We ran HSE06 (partly with r²SCAN force constants) + T-matrix and Boltzmann transport on W_C in C (Fd-3m) (charge state 0, 2 unpaired spins, defect concentration 1e20 cm⁻³) (remark: the same calculation in r2SCAN missed its lab check; leaves out scattering by the defect's spin or reorientation; from a small supercell, whose images affect the defect strongly) and found that its LTC at 300 K with a 20 nm boundary MFP is 62.0 W/(m·K), its LTC at 300 K with a 100 nm boundary MFP is 163 W/(m·K) and its LTC at 300 K with a 1000 nm boundary MFP is 297 W/(m·K).

We ran PBEsol (partly with r²SCAN force constants) + T-matrix and Boltzmann transport on Mg_In in bixbyite In₂O₃ (In site with C2 symmetry, charge state -1, free-carrier scattering neglected, defect concentration 1 × 10²⁰ cm⁻³) (remark: the same calculation in r2SCAN missed its lab check on dopants that give free carriers) and found that its lattice thermal conductivity at 300 K with defect scattering from the mass difference only is 12.3 W/(m·K).

When Y_B in BN (F-43m) (defect conc. 1E20/cm³, charge 0) is calculated with HSE06 (partly with r²SCAN force constants) + T-matrix and Boltzmann transport (remark: the same calculation in r2SCAN missed its lab check; from a small supercell, whose images affect the defect strongly), the LTC at 300 K with a 20 nm boundary MFP is 55.2 W/(m·K), the LTC at 300 K with a 100 nm boundary MFP is 128 W/(m·K) and the LTC at 300 K with a 1000 nm boundary MFP is 204 W/(m·K).

We ran PBEsol (partly with r²SCAN force constants) + T-matrix and Boltzmann transport on Y_C in 4H-SiC (polytype 4H, site C(k), defect charge +2, unpaired electrons: 1, Y off-site after relaxation, defect density 1e20 cm^-3, scattering by free carriers excluded) (remark: the same calculation in r2SCAN missed its lab check on dopants that give free carriers; the defect's scattering is probably a little low; leaves out scattering by the defect's spin or reorientation; from a small supercell, whose images affect the defect strongly) and found that its κ_lat perpendicular to c at 300 K is 100 W/(m·K) and its lattice contribution to the thermal conductivity in the c direction at 300 K is 102 W/(m·K).

We ran HSE06 (partly with r²SCAN force constants) + T-matrix and Boltzmann transport on Fe_Ga in monoclinic Ga₂O₃ (oct. Ga site, uncharged, 5 unpaired e⁻, defect conc. 1E20/cm³, direction-averaged) (remark: the same calculation in r2SCAN missed its lab check; leaves out scattering by the defect's spin or reorientation; the change in the bonds probably reaches beyond the atoms calculated) and found that its lattice thermal conductivity at 300 K with defect scattering from the mass difference only is 16.2 W/(m·K) and its κL (300 K, defect IFC perturbation only) is 16.2 W/(m·K).

We ran PBEsol (partly with r²SCAN force constants) + T-matrix and Boltzmann transport on Y_Si in β-Si₃N₄ (charge state -1, free-carrier scattering neglected, directionally averaged) (remark: the same calculation in r2SCAN missed its lab check on dopants that give free carriers; the defect's scattering is probably a little low; this method makes the pure crystal's conductivity far too high) and found that its kL (300 K, defect conc. 1e17 cm⁻³) is 162 W/(m·K), its κ_lat(300 K) at a defect concentration of 1×10¹⁸ cm⁻³ is 153 W/(m·K), its phonon thermal conductivity at 300 K and a defect density of 1 × 10¹⁹ cm⁻³ is 112 W/(m·K) and its κL at 300 K with 1 × 10²⁰ defects/cm³ is 47.5 W/(m·K).

We ran HSE06 (partly with r²SCAN force constants) + T-matrix and Boltzmann transport on Co_Al in zinc-blende AlP (defect conc. 1E20/cm3, q = -1, 3 unpaired e⁻, excl. free-carrier scattering) (remark: the same calculation in r2SCAN missed its lab check on dopants that give free carriers; leaves out scattering by the defect's spin or reorientation) and found that its lattice thermal conductivity at 300 K with defect scattering from the mass difference only is 72.6 W/(m·K).

When P_Al in AlAs (zero net charge) is calculated with HSE06 (partly with r²SCAN force constants) + T-matrix and Boltzmann transport (remark: the same calculation in r2SCAN missed its lab check; from a small supercell, whose images affect the defect strongly; the force constants are rough), the kL (300 K, defect conc. 1e17 cm⁻³) is 98.8 W/(m·K), the κ_lat(300 K) at a defect concentration of 1×10¹⁸ cm⁻³ is 90.5 W/(m·K), the phonon thermal conductivity at 300 K and a defect density of 1 × 10¹⁹ cm⁻³ is 62.6 W/(m·K), the κL at 300 K with 1 × 10²⁰ defects/cm³ is 25.0 W/(m·K) and the 300 K lattice thermal conductivity at a defect density of 1E21 cm-3 is 7.02 W/(m·K).